Simulation summary

crystal & space group & case & method & remark & ΔE$_{sub}$ [eV] \\
\hline
tetragonal CaMoO$_{4}$ (calcium molybdate) & I4$_{1}$/amd & Nb substituting for Mo, substitution level 1/6 & DFT (PBEsol) & - & 1.04 \\
monoclinic Cd$_{3}$Hg$_{2}$Te$_{5}$ & Cm & As substituting for Te (site 2 of 5), substitution level 1/15 & DFT (r2SCAN) & doubtful & 1.31 \\
Cu3Au-type Pt$_{3}$Sn & - & Be substituting for Sn, substitution level 1/8 & hybrid DFT (HSE06) & - & 0.91 \\
trigonal In$_{2}$GaAs$_{2}$Sb & P$\bar{3}$m1 & Si substituting for Ga, substitution level 1/4 & DFT (r2SCAN) & - & 0.64 \\
orthorhombic Nb$_{2}$WReSe$_{8}$ & Pmm2 & Te substituting for Se (site 3 of 4), substitution level 1/16 & PET-OMat-S (machine-learned potential) & doubtful: it includes the strain energy of another functional's geometry & 0.46 \\
trigonal HfTi$_{4}$Se$_{8}$Te$_{2}$ & P$\bar{3}$m1 & Al substituting for Ti (site 1 of 2), substitution level 1/12 & rVV10 & - & 1.59 \\
hexagonal CaNb$_{6}$Sn$_{6}$ & P6/mmm & Cd substituting for Sn (site 1 of 3), substitution level 1/12 & DFT (PBEsol) & - & 1.54 \\
MgAl$_{2}$Se$_{4}$ & - & In substituting for Al in a sheet, substitution level 1/8 & DFT (LDA) & doubtful: it includes the strain energy of another functional's geometry & 0.88 \\
tetragonal Ag$_{3}$Cu$_{2}$ & P4mm & Pt substituting for Cu (site 4 of 4), substitution level 1/16 & r2SCAN+SOC & doubtful: it includes the strain energy of another functional's geometry & -0.68 \\
FeSi2 & Cmce & Ir substituting for Fe (site 1 of 2), 1 in 8 & MACE-MPA-0 (machine-learned potential) & - & -0.17 \\
monoclinic Ge$_{3}$Si$_{5}$ & P2/m & P substituting for Si (site 3 of 5), substitution level 1/20 & DFT (PBEsol) & - & 0.24 \\
rhombohedral Sr$_{3}$WO$_{6}$ (tristrontium tungstate) & R$\bar{3}$ & Ta substituting for W (site 1 of 2), substitution level 1/4 & hybrid DFT (HSE06) & doubtful: it includes the strain energy of another functional's geometry & 0.22 \\
monoclinic GeSi$_{2}$ & Pm & Sb substituting for Si (site 4 of 8), substitution level 1/16 & DFT (PBEsol) & doubtful & 0.83 \\
chalcopyrite magnesium germanium phosphide & - & As substituting for Mg, substitution level 1/8 & PET-OMAD-S (machine-learned potential) & - & 2.39 \\
monoclinic CsNaCuP & P2$_{1}$/m & Si substituting for P, substitution level 1/8 & hybrid DFT (HSE06) & - & 2.24 \\
orthorhombic NaCN$_{4}$H$_{3}$O & Pmma & P substituting for C, substitution level 1/4 & DFT (LDA) & doubtful: it includes the strain energy of another functional's geometry & 1.81 \\
monoclinic CaCoGa$_{4}$ & P2$_{1}$/m & Al substituting for Co, substitution level 1/4 & hybrid DFT (HSE06) & - & -0.07 \\
hexagonal YPd$_{2}$Al & P6$_{3}$/mmc & Cd substituting for Al, substitution level 1/8 & MACE-MPA-0 (machine-learned potential) & - & 0.95 \\
monoclinic ZrSbSe & C2/m & Pb substituting for Sb, substitution level 1/10 & DFT (PBEsol) & - & 0.93 \\
cubic Nb$_{3}$Al$_{2}$C & P4$_{1}$32 & Pb substituting for Nb, substitution level 1/24 & N12 & doubtful: it includes the strain energy of another functional's geometry & 4.80 \\
hexagonal La$_{2}$CrAl$_{3}$ & P6$_{3}$/mmc & W substituting for Cr, substitution level 1/6 & vdW-DF2 & doubtful: it includes the strain energy of another functional's geometry & 0.00 \\
PdZn7 & Fm-3m & In substituting for Zn (next to 12 Zn), 1 in 28 & PET-OMat-S (machine-learned potential) & - & 0.60 \\
orthorhombic CdZnGeO$_{4}$ & Imma & Hg substituting for Zn, substitution level 1/4 & PET-MAD-S 1.6+D3(BJ) (machine-learned potential) & - & 3.19 \\
O1-NiO2 & P-3m1 & Co substituting for Ni, 1 in 9 & rVV10 & - & -0.48 \\